Computed values

Sr6SnGeO2 in Imm2 / DFT-LDA / mixing energy relative to Sr3GeO and Sr3SnO in the Imma structure 6.799 meV per atom